compound & symmetry & system & theory & remark & result \\
\hline
RhZnCuO4 & No. 74 & Cd(Zn) center, on 1 of 4 sublattice sites & r²SCAN & - & lattice parameter along the a axis 5.735 angstrom; lattice constant b 6.068 angstrom; cell parameter along the c axis 8.950 angstrom; average of the 4 shortest interatomic distances from the doping site 2.148 angstrom; volume change per atom 2.780 % \\
Sc2ZrNiAu2Al3 & - & (010) film, about 12 Å thick ({10-10} on the underlying hexagonal axes) & HSE & - & average DOS within approximately ±0.2 eV of the Fermi level 0.453 states/eV per atom \\
(100)-oriented GaAg3Pd4 surface & No. 139 & film 6.2 angstroms in thickness & HSEsol & - & workfunction 4.82 eV \\
Sc2C & No. 164 & Fe(Sc) center, on 1 of 18 sublattice sites & rSCAN & - & spin polarisation near the Fermi level -18.59 %; net magnetic moment of the simulation cell (spin only) 1.452 μ_B; largest atomic spin magnetic moment 2.953 μ_B \\
Al3TiTa11C9 & No. 8 & short dopant–dopant distance & HSE & doubtful: it includes the strain energy of another functional's geometry & energy change ΔE on forming the pair from isolated defects 0.347 eV \\
Cu2SnCl6 & R3 & sheet, 2 layers & HISS & - & calculated electronic band gap 3.05 eV \\
ZrHfO & No. 10 & - & r²SCAN & - & volume per atom 15.6 Å³/atom \\
Al4AuPt & No. 123 & V(Au)^× center, 24-atom supercell, referenced to the pure elements & HSE & doubtful: it includes the strain energy of another functional's geometry & formation enthalpy 2.85 eV \\